DFT results

Ag8Ga (I4/mmm), on the lattice of Ag8Pb | r2SCAN+SOC (remark: doubtful) | D(E) averaged from about 0.2 eV below to about 0.2 eV above E_F 0.321 states/eV per atom
CaY2Au2AgIn3 (Imm2) | BEEF-vdW (remark: doubtful: it includes the strain energy of another functional's geometry) | enthalpy of formation -0.58 eV/atom